Computed values

A nearest-neighbor As_{B}–V_{B} pair in cubic BAs (F-43m) (charge -1, atom: As with 4 As at 2.37 to 2.40 Å, part of the defect) was studied in HSE06 ΔSCF on r²SCAN geometries (remark: such values missed their lab check; one k-point can split like atoms by about 0.3 eV), where its As 3d core-electron binding energy shift (ΔCEBE) relative to the pristine lattice equals 0.09 eV.

Within r²SCAN ΔSCF on HSE06 geometries, an As atom (bonded to 1 Al at 2.33 Å and 2 Ga at 2.38 to 2.41 Å; 3.8 Å from the defect's centre; 1.1 Å into the GaAs from the interface) at an As dangling bond (backed by two Ga) (charge -1; 0.5 Å into the GaAs from the interface) in a stack of As-terminated GaAs(001) capped with Al2O3 (remark: atoms' shifts narrowly missed their lab check; one small model of the interface) is found to have an As 3d core-level shift relative to the same atom in the defect-free structure of -0.30 eV.

Within r²SCAN ΔSCF, a nearest-neighbor Ga_{As}–O_{As} pair in zinc-blende GaAs (F-43m) (charge +1, atom: As with 4 Ga at 2.48 to 2.58 Å, 3.6 Å from the defect) (remark: such values missed their lab check; the ground state's spin is unsure; one k-point can split like atoms by about 0.3 eV) is found to have an As 3d core-electron binding energy shift (ΔCEBE) relative to the pristine lattice of 0.29 eV, an initial-state contribution to the As 3d core-level shift relative to the perfect crystal of 0.50 eV and a final-state contribution to the As 3d core-level shift relative to the perfect crystal of -0.21 eV.

Within PBEsol ΔSCF on r²SCAN geometries, a nearest-neighbor As_{Te}–H_{i} pair in zinc-blende CdTe (charge 0, atom: As with 1 H at 1.54 Å and 3 Cd at 2.62 Å, part of the defect) (remark: such values missed their lab check) is found to have an As 3d BE shift referenced to the arsenic-on-tellurium defect with charge -1 of 0.92 eV.